Simulation summary

Calculations on orthorhombic Ca2PdPtSn4 (Amm2, orthorhombic) with r²SCAN yield a volume of 23.2 Å³/atom.